{"compound": "Ga2AlAs3", "space_group": "P31m", "system": "(10-10) surface, 6.0 Å film", "method": "PBEsol", "calculated Eg [eV]": 0.80}
{"compound": "tetragonal As4 Cd2 Ge1 Sn1", "space_group": "I-4", "system": "(100) slab, 12.0 Å film", "method": "PBEsol", "calculated Eg [eV]": 0.56}
{"compound": "tetragonal Al1 Co1 Ti1", "space_group": "I4mm", "system": "(100) slab, 8.5 Å film", "method": "HSE06", "calculated Eg [eV]": 0.00}
{"compound": "monoclinic Ga7 Zr3", "space_group": "C2/m", "system": "(110) slab, 7.7 Å film", "method": "r2SCAN", "calculated Eg [eV]": 0.00}
{"compound": "BaCoGa2", "space_group": "P21/m", "method": "r2SCAN", "calculated Eg [eV]": 0.00}
{"compound": "orthorhombic Au1 La1 Si1", "space_group": "Cmcm", "method": "HSE06", "calculated Eg [eV]": 0.00}
{"compound": "tetragonal Bi3 Ca4 F4 Sb1 Se8", "space_group": "I4mm", "method": "rev-vdW-DF2", "calculated Eg [eV]": 0.26}
{"compound": "hexagonal Au1 Cu2 Hf3 Zn3", "space_group": "P-62m", "system": "(10-10) slab, 6.0 Å film", "method": "PBEsol", "calculated Eg [eV]": 0.00}
{"compound": "triclinic Br4 Cl2 Li1 Na1 Pb2", "space_group": "P1", "method": "DD-RSH-CAM", "calculated Eg [eV]": 4.84}
{"compound": "orthorhombic Ge2 Ir1 Pd1", "space_group": "Pmn21", "method": "HSE06", "calculated Eg [eV]": 0.00}
{"compound": "Cr2InCl6", "space_group": "P-31m", "system": "(11-20) surface, 12.4 Å film", "method": "HISS", "calculated Eg [eV]": 1.93}
{"compound": "monoclinic ordered InTe0.5Se0.5", "space_group": "Cm", "method": "PBEsol+D3(BJ)", "calculated Eg [eV]": 0.54}
{"compound": "KAg3Te2", "space_group": "C2/m", "method": "HSE06", "calculated Eg [eV]": 0.96}
{"compound": "orthorhombic Pd2 Ta1", "space_group": "Immm", "system": "(010) slab, 3.8 Å film", "method": "HISS", "calculated Eg [eV]": 0.00}
{"compound": "LaIrSn", "space_group": "P-62m", "method": "HSE06", "calculated Eg [eV]": 0.00}
{"compound": "tetragonal In1 N3 Sc1 Y1", "space_group": "P4/nmm", "system": "(100) slab, 5.0 Å film", "method": "PBEsol", "calculated Eg [eV]": 0.00}